With r²SCAN+rVV10, we obtain for a surface Rh atom (bonded to 9 Rh, and to Ga of the adsorbate; level with the adsorbate-free surface's top heavy atom) beside intact adsorbed GaCl3 on bare Rh(111) slab (surface coverage 1.01 nm⁻²) (remark: at best metastable, as a reacted form is lower) a Rh-Rh bond length (min) of 2.65 angstrom, a max. Rh-Rh bond distance of 2.73 angstrom and a surface–adsorbate Rh–Ga bond length of 2.38 angstrom.